First-principles data

Q: What does r2SCAN give for Sc4As3Se (Cmmm)?
A: The 300 K resistivity of 8-nm-wide square nanowires from r2SCAN, corrected for spin-orbit interaction where applicable is 32.2 μΩ cm, the electron transport relaxation time τ_tr at 300 K (Drude model, r2SCAN, incl. any SOC correction) is 20.3 fs, the ρ_ph(77 K) from Ziman's formula (r2SCAN, with any SOC correction) is 1.69 μΩ cm, the r2SCAN plasma energy including any spin-orbit correction is 3.83 eV, the phonon-limited (1/ρ)(dρ/dT) at T = 300 K is 0.386 % per K and the maximum-to-minimum directional resistivity ratio from r2SCAN with any spin-orbit coupling correction is 1.03.